Simulation summary

SiO2 on Si(001) under 1.5% biaxial tension, Si atom (bonded to 4 O at 1.60 to 1.62 Å; 6.0 Å into the amorphous SiO2 from the interface) in a stack
functional: HSE06 ΔSCF
remark: atoms' shifts narrowly missed their lab check; one small model of the interface; the frozen core made Si's shifts 12% too large in test molecules; includes this model's interface dipole
Si 2p binding energy shift relative to the average inside the Si layer: 4.06 eV